Calculations on monoclinic GePbN2O (space group Cm) with DFT (LDA) yield a calculated band gap Eg of 0.40 eV.